Crystal, System, Theory, Remark, Result
polar o-phase (Pca21) HfO2 (101) film with 8 layers of metal ions and vacuum on both sides, "polar axis along c, 3 H2O adsorbed on each surface per 36 Å² cell", r2SCAN+rVV10, the same calculation in HSE06 missed its lab check; it may have no barrier to the lower form; sensitive to the arrangement of H; only metastable; the k-mesh can miss a band edge, IE from the bulk valence band edge (P⁺ face) 4.43 eV; ionisation potential from the bulk valence band maximum at the negatively polarised face 7.52 eV
polar o-phase (Pca21) Hf0.5Zr0.5O2 (001) film with 2 layers of metal ions and vacuum on both sides, "polar axis [001], Hf planes alternating with Zr planes, adsorbed F⁻ (positive face) and F on O sites (negative face), each at a coverage of 1 per 26 Å²", one-shot HSE06 on r2SCAN+rVV10 orbitals and geometries, not checked against measurements; it may have no barrier to the lower form; only metastable; the k-mesh can miss a band edge, ionisation energy of the positively polarised face 8.41 eV; VBM depth below the vacuum level of the negative polar face 8.38 eV; EA (positive polar face) 2.97 eV; electron affinity (EA) on the face with negative polarisation charge 2.93 eV; computed bandgap (counting any surface states) 5.45 eV
a free-standing (010) film of 6 cation layers cut from polar orthorhombic (Pca21) ZrO2, "polar axis c, with 2 × (O added as a peroxide) on each face per 27 Å² cell", r2SCAN+rVV10, the same calculation in HSE06 missed its lab check; the k-mesh can miss a band edge, ionisation potential from the bulk valence band maximum averaged over the two faces 9.32 eV